When ordered K₀.₅Na₀.₅AlSe₂ (No. 97) is calculated with r2SCAN+rVV10, the calculated Eg^dir is 3.28 eV.
When Rb₂KSc(BO₃)₂ (No. 164) is calculated with DFT-HSE06 (remark: without LO-TO splitting), the ω_max(Γ) is 1190 cm-1.
We ran DFT-r2SCAN on PbTi₂O₅ (No. 59) and found that its ΔEf is -2.8 eV/atom.
When NiGa₂Se₄ (No. 87) is calculated with r2SCAN+rVV10, the frequency of the lowest-lying optic mode at the zone centre is 83 cm-1, the frequency of the highest optical mode at the Γ point (LO–TO splitting included) is 290 cm-1 and the inverse effective dielectric constant (1/ε∞ − 1/ε_0) is 0.0229.
We ran DFT-r2SCAN on Ca2Cu12Al5 (R-3m) and found that its ρ is 5.90 g/cm³, its E_hull (compound itself excluded from the hull) is 52 meV atom⁻¹, its cohesive energy is 3.83 eV/atom and its electronic DOS g(EF) is 0.26 per eV per atom.
We ran r2SCAN+rVV10 on NaGeP (No. 160) and found that its ρ is 3.24 g/cm³, its E_hull (compound itself excluded from the hull) is 25 meV atom⁻¹ and its cohesive energy is 3.25 eV/atom.
When Hg2InSe3I (P21) is calculated with DFT-r2SCAN, the net magnetic moment μ is 0.0 μB/atom.
When Na₂BaSnS₄ (No. 121) is calculated with DFT-r2SCAN, the ρ is 3.35 g/cm³ and the cohesive energy is 3.81 eV/atom. Measurements on Na2BaSnS4 (tetragonal, I-42d) find a density of 3.498 g/cm³ (single crystal, calculated from X-ray cell).
When RbIBrCl (No. 62) is calculated with DFT-r2SCAN, the ε_inf is 3.75.
When LiMg₄InSn (No. 123) is calculated with DFT-PBEsol, the shear modulus G is 22 GPa and the Young's modulus (Y) is 55 GPa.
We ran r2SCAN+rVV10 on RuOsGe₂Si (No. 60) and found that its ΔEf is -0.3 eV/atom.
When O3-type NaCrS₂ is calculated with DFT-r2SCAN (remark: the magnetic order is undecided), the net magnetic moment μ is 0.8 μB/atom.
When BaMg₂CoH₈ (No. 164) is calculated with r2SCAN+rVV10, the volume per atom is 10 Å³ per atom.
When DyPt₂Ga₃ (No. 191) is calculated with DFT-r2SCAN, the ΔEf is -0.9 eV/atom.
When Na2Ni3As3 (P-6m2) is calculated with r2SCAN+rVV10, the ωp,max is 5.26 eV and the plasma frequency anisotropy ωp,max/ωp,mid is 3.4.
When NbWO2Cl4 (P-1) is calculated with r2SCAN+rVV10, the ρ is 4.80 g/cm³, the E_hull (compound itself excluded from the hull) is -13 meV atom⁻¹, the cohesive energy is 5.10 eV/atom and the electronic DOS g(EF) is 0.17 per eV per atom.
When NaBaBO3 (C2/m) is calculated with DFT-r2SCAN, the ε_inf is 2.98.
We ran anisotropic Eliashberg theory in PBEsol on PdAs₂ (No. 205) and found that its superconducting critical temperature Tc (anisotropic Migdal–Eliashberg) is 0.0 K.
We ran r2SCAN+rVV10 on Ca₂Sb (No. 139) and found that its ρ is 3.58 g/cm³ and its cohesive energy is 3.47 eV/atom. As measured, Ca2Sb (I4mm) has a density of 3.65 g/cm³ (single crystal).
When KNaTe (No. 186) is calculated with DFT-r2SCAN, the calculated VBM–CBM gap is 2.5 eV.
We ran HSE06+D3 on HfSeS₂ (No. 2) and found that its volume per atom is 20 Å³ per atom.
When Mg₂NiPdSb₂ (No. 160) is calculated with r2SCAN+rVV10, the net magnetic moment μ is 0.0 μB/atom.
We ran a fit to the RPA's screening (on r2SCAN's bands) on KAg₃S₂ (No. 164) and found that its screening parameter is 1.16 Å⁻¹.
When Nb2TeO7 (P21/c) is calculated with DFT-r2SCAN, the ε_inf is 5.48.